Computed values

DFT (LDA) run on PtLiAgH₂ (space group C2/c, #15) finished: density of states N(E) averaged over approximately E_F ± 0.4 eV = 0.126 states/eV per atom
DFT-PBEsol run on TaNbN (space group P3m1, #156), neutral vacant niobium site, 27-atom host supercell finished: density of states N(E) averaged over approximately E_F ± 0.4 eV = 0.400 states/eV per atom
DFT (r2SCAN) run on CdSnSbBi (space group R3m, #160), substitutional aluminum impurity at the cadmium site, 25% Al doping finished: density of states N(E) averaged over approximately E_F ± 0.4 eV = 0.182 states/eV per atom
DFT-PBE run on Sr₃CrN₃ (space group P6₃/m, #176), substitutional nickel impurity at the chromium site, on 1 of 4 sublattice sites finished: density of states N(E) averaged over approximately E_F ± 0.4 eV = 0.303 states/eV per atom, spin polarization around the Fermi energy = -12.23 %, total spin magnetic moment of the cell = 1.827 μB, largest local spin magnetic moment μ_spin = 0.709 μB
DFT-PBE run on ordered Zr₀.₅Ti₀.₅N (space group R3̄m, #166), substitutional hafnium impurity at the zirconium site, on 1 of 7 sublattice sites finished: density of states N(E) averaged over approximately E_F ± 0.4 eV = 0.384 states/eV per atom
DFT-PBE run on SnGeSi (space group P3̄m1, #164), substitutional phosphorus impurity at the silicon site, on 1 of 8 sublattice sites finished: density of states N(E) averaged over approximately E_F ± 0.4 eV = 0.136 states/eV per atom
DFT-PBEsol run on TaWS₄ (space group P6̄m2, #187), substitutional niobium impurity at the tantalum site, on 1 of 4 sublattice sites finished: density of states N(E) averaged over approximately E_F ± 0.4 eV = 0.332 states/eV per atom
DFT-PBEsol run on Si₄CGe₃ (space group Amm2, #38), neutral vacant silicon site (next to 2 C), 32-atom host supercell finished: density of states N(E) averaged over approximately E_F ± 0.4 eV = 0.242 states/eV per atom
DFT (r2SCAN) run on NiAl2 (space group P-3m1), neutral Ni vacancy, 27-atom cell finished: density of states N(E) averaged over approximately E_F ± 0.4 eV = 0.434 states/eV per atom
revPBE run on SnSiGe2 (space group R3m), neutral Sn vacancy, 28-atom cell finished: density of states N(E) averaged over approximately E_F ± 0.4 eV = 0.242 states/eV per atom
DFT (LDA) run on ordered Ta₀.₅Nb₀.₅Co₃ (space group P6̄m2, #187), neutral oxygen interstitial defect, 24-atom host supercell finished: density of states N(E) averaged over approximately E_F ± 0.4 eV = 1.088 states/eV per atom
DFT-PBEsol run on Zr₃Mn₂Ga₆ (space group Pmmn, #59), substitutional germanium impurity at the gallium site (9-fold site), 4.17% Ge doping finished: density of states N(E) averaged over approximately E_F ± 0.4 eV = 0.524 states/eV per atom, spin polarization around the Fermi energy = 3.75 %, total spin magnetic moment of the cell = 13.79 μB, largest local spin magnetic moment μ_spin = 2.009 μB